When Hf3Ni4Zn2 (space group #12) is calculated with DFT-PBEsol, the energy of formation is -0.39 eV per atom.
We ran DFT-HSE06 on Zn2SbTi3O8 (space group #166) (+1% (10-10) biaxial strain) and found that its computed band gap is 0.00 eV.
We ran DFT (LDA) on WTiS2Se2 (space group #187) and found that its energy of formation is -1.05 eV per atom.
When Ti3Co3Cu4 (space group P3m1) is calculated with EAM (force field) (remark: doubtful: it relaxed to a cell whose proportions differ from the given one's by over 8%; without LO-TO splitting), the top optical phonon is 302 cm⁻¹.
We ran DFT-PBEsol on MnFe2Co (space group #139) (remark: doubtful) and found that its longitudinal speed of sound in a polycrystal is 6.457 km/s, its transverse speed of sound in a polycrystal is 3.943 km/s and its elastic Debye temperature is 591.7 K.
We ran HSEsol on ordered RbO4I0.5Br0.5 (space group #119) (under 2.5 GPa pressure) and found that its computed band gap is 4.61 eV.
We ran MACE-MPA-0 (machine-learned potential) on MnFeCo2Ni4 (space group Pmm2) (-4.5% biaxial strain in the (001) plane) and found that its energy relative to the unstrained cell is 44.91 meV/atom and its mean in-plane stress, positive in tension is -15.57 GPa.
We ran DFT-r2SCAN on Ga2Al4N3As3 (space group #8) and found that its volume is 16.1 Å³ per atom.